PET-OMAD-S (machine-learned potential) gives trigonal HfTiMo2CN3 (P3m1) a mean atomic volume of 10.3 Å³/atom.